{"formula": "silicon", "case": "N_Si-B_Si, charge 0, C3v symmetry, atom: the defect's N, with 3 Si as neighbours", "xc": "r2SCAN", "highest single-atom vibrational wavenumber with all other atoms frozen [cm^-1]": 601, "middle principal Einstein frequency of the atom with the rest of the lattice held fixed [cm^-1]": 596, "Einstein-oscillator wavenumber ν̃_E for one atom vibrating along its axis of smallest force constant in an otherwise rigid lattice [cm^-1]": 334}
{"formula": "quartz (silica)", "sg": "P3221", "case": "F_i-B_Si, charge -1, C1 symmetry, atom: the defect's F, with 1 Si as neighbours", "xc": "r2SCAN", "highest single-atom vibrational wavenumber with all other atoms frozen [cm^-1]": 633, "middle principal Einstein frequency of the atom with the rest of the lattice held fixed [cm^-1]": 291, "Einstein-oscillator wavenumber ν̃_E for one atom vibrating along its axis of smallest force constant in an otherwise rigid lattice [cm^-1]": 251}